Calculated properties

At the PBEsol level, Zn2STe [R3m] (+3% biaxial strain in the (10-10) plane, other dimensions held) shows an energy relative to the unstrained cell of 15.51 meV/atom and a mean in-plane stress, positive in tension of 3.797 GPa.

At the rigid-ion Morse (force field) level, beta-aluminium titanate [#63] (-2.4% [010] uniaxial strain) shows an energy relative to the unstrained cell of 4.387 meV/atom and a uniaxial stress, positive in tension of -5.841 GPa.

According to PBEsol, Ag2CdGeSeTe3 [Cm] (+2% uniaxial strain along [100]) has an energy relative to the unstrained cell of 1.399 meV/atom and a uniaxial stress, positive in tension of 0.753 GPa.

At the LDA level, AgCuMgSnTe4 [#82] (-2% [001] uniaxial strain) shows an energy relative to the unstrained cell of 1.116 meV/atom and a uniaxial stress, positive in tension of -0.571 GPa.

According to HSE06, Sn3GeSi [#160] (+1.8% shear deformation between [1-100] and [0001]) has an energy relative to the unstrained cell of 0.960 meV/atom and a shear stress of 0.582 GPa.

At the r2SCAN level, Sr2Ca2SbBiO [#107] (+2% [001] uniaxial strain) shows an energy relative to the unstrained cell of 2.404 meV/atom and a uniaxial stress, positive in tension of 1.312 GPa.

According to PBEsol, In3AlPAs3 [R3m] (+3% uniaxial strain along [1-100]) has an energy relative to the unstrained cell of 5.983 meV/atom and a uniaxial stress, positive in tension of 2.473 GPa.

According to PBEsol, full-Heusler Ba2AuSb (ε_biax = +4.5% in the (001) plane) has an energy relative to the unstrained cell of 30.27 meV/atom and a mean in-plane stress, positive in tension of 3.187 GPa.

At the HISS level, CdHg3STe3 [#38] (ε_biax = +0.8% in the (001) plane) (remark: doubtful: the k-mesh, or the interpolation on it, may be too coarse) shows an energy relative to the unstrained cell of 0.818 meV/atom and a mean in-plane stress, positive in tension of 0.518 GPa.

At the PBEsol level, Al6P5As [#21] (+0.8% [010] uniaxial strain) shows an energy relative to the unstrained cell of 0.330 meV/atom and a uniaxial stress, positive in tension of 0.657 GPa.

At the PBEsol level, BaCaZnBi2 [#36] (under biaxial strain of +1.5% in the (001) plane, other dimensions fixed) shows an energy relative to the unstrained cell of 4.226 meV/atom and a mean in-plane stress, positive in tension of 1.378 GPa.

At the LDA level, GaS (gallium(II) sulfide) [#160] (under biaxial strain of +3% in the (0001) plane, other dimensions fixed) shows an energy relative to the unstrained cell of 15.98 meV/atom and a mean in-plane stress, positive in tension of 4.110 GPa.

At the r2SCAN+D3(BJ) level, δ-gallium(II) selenide (-2% [1-100] uniaxial strain) shows an energy relative to the unstrained cell of 3.009 meV/atom and a uniaxial stress, positive in tension of -1.969 GPa.

According to r2SCAN+D3(BJ), 2H-tungsten diselenide (-0.5% [11-20] uniaxial strain) has an energy relative to the unstrained cell of 0.332 meV/atom and a uniaxial stress, positive in tension of -0.992 GPa.

At the TM level, α-PbO2-type germanium oxide (+5.4% shear deformation between [001] and [010]) (remark: doubtful: the cell isn't fully relaxed) shows an energy relative to the unstrained cell of 9.110 meV/atom and a shear stress of 6.509 GPa.

At the N12 level, Pb5SnTe6 [#12] (ε_biax = +0.75% in the (100) plane) shows an energy relative to the unstrained cell of 0.620 meV/atom and a mean in-plane stress, positive in tension of 0.436 GPa.

According to PET-OMAD-S+D3(BJ) (machine-learned potential), MgAgCl3 [#148] (under biaxial strain of +4.5% in the (0001) plane, other dimensions fixed) has an energy relative to the unstrained cell of 19.64 meV/atom and a mean in-plane stress, positive in tension of 3.435 GPa.

At the r2SCAN level, Cd5SSe3Te [#160] (-1.2% [11-20] uniaxial strain) shows an energy relative to the unstrained cell of 0.585 meV/atom and a uniaxial stress, positive in tension of -0.536 GPa.

According to LDA, wurtzite boron phosphide (+1.6% [11-20] uniaxial strain, lateral dimensions fixed) has an energy relative to the unstrained cell of 3.603 meV/atom and a uniaxial stress, positive in tension of 6.545 GPa.

According to PET-OMat-S (machine-learned potential), MnCo2Sn3 [#65] (ε_biax = +1% in the (100) plane) has an energy relative to the unstrained cell of 2.412 meV/atom and a mean in-plane stress, positive in tension of 2.108 GPa.

At the r2SCAN level, NaSrAlH6 [F-43m] (+3% shear strain between [001] and [110]) shows an energy relative to the unstrained cell of 0.833 meV/atom and a shear stress of 0.792 GPa.

According to r2SCAN, AlGa3P2Sb2 [#5] (ε_biax = -1% in the (100) plane) has an energy relative to the unstrained cell of 1.768 meV/atom and a mean in-plane stress, positive in tension of -1.184 GPa.

At the r2SCAN level, Cd3Hg2Se5 [I-4m2] (+2% uniaxial strain along [100], other dimensions held) shows an energy relative to the unstrained cell of 2.707 meV/atom and a uniaxial stress, positive in tension of 1.474 GPa.

At the EAM (force field) level, Ti2W [#139] (ε_biax = +1.5% in the (001) plane) shows an energy relative to the unstrained cell of 3.689 meV/atom and a mean in-plane stress, positive in tension of 2.424 GPa.

According to PBEsol, CaAlGa3O7 [#1] (+2% [010] uniaxial strain, lateral dimensions fixed) has an energy relative to the unstrained cell of 2.419 meV/atom and a uniaxial stress, positive in tension of 2.899 GPa.

According to MACE-MPA-0+D3(BJ) (machine-learned potential), ZnAl2SnO6 [#164] (ε_biax = +0.8% in the (0001) plane) has an energy relative to the unstrained cell of 1.386 meV/atom and a mean in-plane stress, positive in tension of 2.436 GPa.

At the PET-OMat-S (machine-learned potential) level, KTlI2 [#160] (+1.5% [11-20] uniaxial strain) shows an energy relative to the unstrained cell of 0.347 meV/atom and a uniaxial stress, positive in tension of 0.158 GPa.

According to r2SCAN, RbK2TlBr4 [P2/m] (+3.6% biaxial strain in the (001) plane) has an energy relative to the unstrained cell of 5.290 meV/atom and a mean in-plane stress, positive in tension of 0.607 GPa.

At the PBEsol level, Cs2KCo3Se6 [C2/m] (-2.4% biaxial strain in the (100) plane) shows an energy relative to the unstrained cell of 7.554 meV/atom and a mean in-plane stress, positive in tension of -2.357 GPa.

According to PBEsol, In5PAs4 [#119] (ε_biax = +2.4% in the (001) plane) has an energy relative to the unstrained cell of 7.041 meV/atom and a mean in-plane stress, positive in tension of 1.679 GPa.

At the PET-OMAD-S+D3(BJ) (machine-learned potential) level, wurtzite magnesium telluride (ε_biax = +1.5% in the (0001) plane) shows an energy relative to the unstrained cell of 2.665 meV/atom and a mean in-plane stress, positive in tension of 0.884 GPa.

According to PBEsol, Sc2GaN3 [#164] (ε_biax = -0.5% in the (0001) plane) has an energy relative to the unstrained cell of 0.957 meV/atom and a mean in-plane stress, positive in tension of -2.590 GPa.